First-principles data

r²SCAN+U, at the excited state's structure predicts that AlSrSiN3 (space group #9) has an E_CBM − E(Ce³⁺ 5d) of 1.68 eV.
r²SCAN+U, at the excited state's structure predicts that LaLuO3 (space group Pnma) has an E_CBM − E(Ce³⁺ 5d) of 0.80 eV.
r²SCAN+U, at the excited state's structure predicts that orthorhombic lanthanum scandium oxide has an E_CBM − E(Ce³⁺ 5d) of 0.11 eV.
r²SCAN+U, at the excited state's structure predicts that Sr3K2Br8 (space group #12) has an E_CBM − E(Ce³⁺ 5d) of 1.90 eV.